Q: What does HSE06+D3(BJ) give for trigonal TaHfSe₄ (space group P3̄m1, no. 164) (+1.5% biaxial strain in the (0001) plane, other dimensions held)?
A: The electronic DOS in a window of about ±0.2 eV centered on the Fermi energy is 0.321 states/eV per atom.

Task: estimate the HSE result for orthorhombic La₅P₄S (space group Immm, no. 71).
Answer: electronic DOS in a window of about ±0.2 eV centered on the Fermi energy 0.191 states/eV per atom

Task: estimate the r²SCAN result for tetragonal TaHfGe (space group P4/nmm, no. 129) (at 7.5 GPa).
Answer: electronic DOS in a window of about ±0.2 eV centered on the Fermi energy 0.318 states/eV per atom

Task: estimate the rSCAN result for tetragonal Co₂RhInC (space group P4/mmm, no. 123) (on the lattice of MgRhCo2C).
Answer: electronic DOS in a window of about ±0.2 eV centered on the Fermi energy 0.453 states/eV per atom, spin polarisation near the Fermi level -7.94 % and maximum atom-resolved spin moment 1.225 Bohr magnetons

Q: What does HSE give for trigonal PtSnTaS₆ (space group P3m1, no. 156)?
A: The electronic DOS in a window of about ±0.2 eV centered on the Fermi energy is 0.170 states/eV per atom.

Task: estimate the r²SCAN result for trigonal Al₅Ni₄Rh (space group P3m1, no. 156) (at 2 GPa).
Answer: electronic DOS in a window of about ±0.2 eV centered on the Fermi energy 0.547 states/eV per atom

Q: What does HSE give for hexagonal Sn₄Pd₂Sc₃ (space group P6̄, no. 174)?
A: The electronic DOS in a window of about ±0.2 eV centered on the Fermi energy is 0.523 states/eV per atom.

Q: What does GGA-PBEsol give for cubic Mn₄TiSc (space group F4̄3m, no. 216) (spins tetrahedral)?
A: The electronic DOS in a window of about ±0.2 eV centered on the Fermi energy is 1.507 states/eV per atom, the maximum atom-resolved spin moment is 0.022 Bohr magnetons and the energy relative to the ferromagnetically initialized state is 4.408 meV per Mn atom.

Q: What does N12 give for hexagonal PbZr₂P (space group P6₃/mmc, no. 194)?
A: The electronic DOS in a window of about ±0.2 eV centered on the Fermi energy is 0.606 states/eV per atom.

Task: estimate the mBEEF result for Co8Ag (space group I4/mmm).
Answer: electronic DOS in a window of about ±0.2 eV centered on the Fermi energy 0.759 states/eV per atom, spin polarisation near the Fermi level -65.81 % and maximum atom-resolved spin moment 1.828 Bohr magnetons

Q: What does LDA give for hexagonal HgCaAs (space group P6₃mc, no. 186) (on the lattice of CaAuAs)?
A: The electronic DOS in a window of about ±0.2 eV centered on the Fermi energy is 0.347 states/eV per atom.

Q: What does N12 give for cubic Sc₃GeN (space group Pm3̄m, no. 221) (at 12 GPa)?
A: The electronic DOS in a window of about ±0.2 eV centered on the Fermi energy is 0.504 states/eV per atom.